Task: estimate the r2SCAN meta-GGA result for an In atom (neighbours O at 2.03, 2.06, 2.11 and 2.13 Å; nearest metal Zn at 3.09 Å; 7.7 Å from the defect) at an O vacancy holding one H (charge 0; as H on metal; the missing O was bonded to 1 In and 2 Ga; nearest metals Ga at 1.7 Å, Ga at 1.7 Å, Zn at 2.9 Å, In at 3.4 Å and Zn at 3.5 Å) in amorphous InGaZnO4 (cooled at 270 K/ps) (remark: a learned potential made the glass; this form is never the stable one in HSE06).
Answer: s-orbital spin population in the atom's PAW sphere 0.003 electrons, p component of the local spin magnetization in the PAW sphere 0.003 electrons and net spin of d character in the atom's projector augmented-wave sphere 0.001 electrons

Task: estimate the r2SCAN meta-GGA result for B20-structured CoSi(001) / TiN(111) (N-terminated) coincidence interface containing interstitial B (most stable interstitial site, one solute atom per 1.15 nm², matched at 6:15 surface cells, rotated by 0°, TiN strained by 1.5% and -2.4%) (remark: not checked against measurements; an idealized interface, with no sites tried inside the TiN; r2SCAN probably overstates its magnetism; may not be fully relaxed; the host has moments that may be an artifact; the interface was relaxed in a higher electronic state).
Answer: interstitial segregation energy with respect to bulk CoSi (negative if segregation is exothermic) -3.50 eV

Q: What does r2SCAN meta-GGA give for a Zn atom (bonded to 4 O; 3.39 Å from the defect) at an O vacancy (charge +2; the missing O was bonded to 2 In and 2 Zn; nearest metals Zn at 2.1 Å, Zn at 2.2 Å, In at 2.3 Å, In at 2.8 Å and In at 3.3 Å) in amorphous In-Zn oxide (In:Zn = 1:1) (remark: not checked against measurements; a learned potential made the glass; without the cell's charged background, about 0.2 eV higher per unit of positive charge; with the core hole its sign may differ)?
A: The initial-state Zn 1s core-level shift (CLS) from the mean Zn binding energy in the defect-free film is -0.10 eV and the change in the atom's initial-state Zn 1s binding energy on introducing the defect is 0.02 eV.

Q: What does r2SCAN meta-GGA give for V_N defect in the interface region of Al2SiO5 on GaN(0001) (6.2 Å into the GaN from interface 2, the N face, (000-1), of GaN against Al2SiO5, total charge +1, reaction: the N vacancy + H2 → 2 H on its cations) (remark: one path at one site in one model; the H2 is bound to the site; the start was held apart, and is no minimum; a doubtful saddle; no saddle lies above both ends; only H's modes are counted; not checked against measurements)?
A: The vibrational zero-point term in the forward activation barrier for ¹H is 0.000 eV, the zero-point energy correction to the forward activation energy, with deuterium is 0.000 eV, the zero-point correction to the reverse barrier with hydrogen is 0.045 eV, the ZPE correction to the reverse activation energy (D) is 0.032 eV, the reaction ZPE change, products minus reactants, with ¹H is -0.045 eV and the ZPE correction to the reaction energy (D) is -0.032 eV.

Q: What does HSE06 on r²SCAN geometries give for an O atom (bonded to 3 Ga; 2.77 Å from the defect) at an O vacancy holding one H (charge +1; as H on metal; the missing O was bonded to 1 Ga and 3 Zn; nearest metals Ga at 1.8 Å, Zn at 2.3 Å, Zn at 2.4 Å, Zn at 2.5 Å and Zn at 3.6 Å) in a-Ga-Zn-O (cation ratio Ga:Zn = 1:2) (remark: such values missed their lab check; a learned potential made the glass)?
A: The ¹⁷O NMR quadrupolar coupling parameter C_Q is 6.10 MHz.

Task: estimate the RPBE result for a Zr adatom on Re(0001) (remark: the same calculation in r2SCAN+rVV10 missed its lab check on metal adatoms).
Answer: ΔE_ads from the free atom (negative = exothermic) -5.946 eV

Q: What does HSE06 on r²SCAN geometries give for a Zn atom (bonded to 4 O and 1 H; to 5 O without the defect; 2.16 Å from the defect) at an O vacancy holding two H (charge +2; as one H on metal and a hydroxyl; the missing O was bonded to 1 In and 3 Zn; nearest metals In at 1.9 Å, Zn at 2.2 Å, Zn at 2.2 Å, Zn at 2.3 Å and In at 3.3 Å) in a-In-Zn-O (cation ratio In:Zn = 1:3) (remark: such values missed their lab check; a learned potential made the glass)?
A: The ⁶⁷Zn NQCC (C_Q) is -18.2 MHz.

Q: What does r2SCAN meta-GGA give for hexagonal yttrium (0001) [P63/mmc] (17.1 Å slab, relaxed in the 1×1 cell, cut between atomic planes 2.85 Å apart, for the outermost Y atom) (remark: a lower, probably false magnetic state was set aside)?
A: The outward displacement from the ideal bulk position is -0.04 Å, the in-plane displacement from the bulk position is 0.00 Å and the nearest-neighbor Y-Y distance is 3.512 Å.